First-principles data

BaNi₂SnSb (barium nickel tin antimonide) in P4/nmm, (100) facet, t_film = 9.0 Å
functional: HSE06 hybrid DFT
calculated band gap: 0.00 eV

TiTaB3 in Cmcm, (001) surface, 9.2 Å film
functional: optB88-vdW
calculated band gap: 0.00 eV

ordered Hf₀.₂₅Zr₀.₅Ti₀.₂₅O₂ in C222
functional: SCAN
calculated band gap: 3.50 eV

B5P2AsSb2 in Imm2, (010) surface, 5.1 Å film
functional: DFT (PBEsol)
remark: doubtful: the cells may differ in a second way, such as a distortion that only some of them made, so their differences needn't come from the stated change
calculated band gap: 0.00 eV